{"formula": "a free-standing (101) film of 8 cation layers cut from polar orthorhombic (Pca21) Hf0.5Zr0.5O2", "case": "polar axis c, Hf and Zr in alternate planes, with 1 × (OH⁻ added on the positive face and H⁺ added on the negative face) per 37 Å² cell", "xc": "one-shot HSE06 on r²SCAN+rVV10 orbitals and geometries", "remark": "not checked against measurements; sensitive to the arrangement of H", "Δ(E_vac − E_VBM) relative to the bare film (bulk VBM, mean of the two faces) [eV]": -0.45}
{"formula": "free-standing (101) slab of tetragonal (P42/nmc) HfO2 with 5 cation layers", "case": "O exchanged for NH on both surfaces at 4 per 45 Å² each, indexed to lattice parameters 3.6, 3.6 and 5.2 Å", "xc": "one-shot HSE06 on r²SCAN+rVV10 orbitals and geometries", "remark": "not checked against measurements; it may have no barrier to the lower form; sensitive to the arrangement of H; only metastable", "Δ(E_vac − E_VBM) relative to the bare film (bulk VBM, mean of the two faces) [eV]": -1.63}
{"formula": "unsupported 5-cation-layer (111) slab cleaved from ferroelectric o-ZrO2 (Pca21)", "case": "polarization along c, H2O adsorbed on both sides, 3 per side per 46 Å² surface cell", "xc": "one-shot HSE06 on r²SCAN+rVV10 orbitals and geometries", "remark": "not checked against measurements; sensitive to the arrangement of H", "Δ(E_vac − E_VBM) relative to the bare film (bulk VBM, mean of the two faces) [eV]": -0.85}